[HSE06+D3] GeSbSe3 (R-3): average volume per atom = 25 Å³ per atom